{"compound": "Ni3Bi2Se2", "space_group": "I213", "system": "S substituting for Se, 1 in 8", "method": "DFT (r2SCAN)", "substitution energy [eV]": -0.37}
{"compound": "Ag2Pd5Zr(100) surface", "space_group": "I4/mmm, tetragonal", "system": "8.1 Å thick", "method": "hybrid DFT (HSE06)", "density of states within about 0.2 eV of the Fermi level [states/eV per atom]": 0.191}
{"compound": "Fe3GaSi2", "space_group": "P6/mmm, hexagonal", "method": "optB86b-vdW", "density of states within about 0.4 eV of the Fermi level [states/eV per atom]": 0.647, "spin polarisation near the Fermi level [%]": -52.71, "largest spin moment on one atom [μB]": 1.434}
{"compound": "C2Hf4N3Zr(110) surface", "space_group": "I4mm, tetragonal", "system": "9.1 Å thick", "method": "DFT (r2SCAN)", "mean distance to the nearest neighbour [Å]": 2.182, "distance between the film's outermost nuclei [Å]": 7.104, "shortest distance between two atoms [Å]": 2.052}